First-principles data

We ran PET-OMat-S+D3(BJ) (machine-learned potential) on a neutral Be vacancy in BeBr2 (Ibam) (30-atom cell, Br-rich) and found that its E_form is 0.55 eV.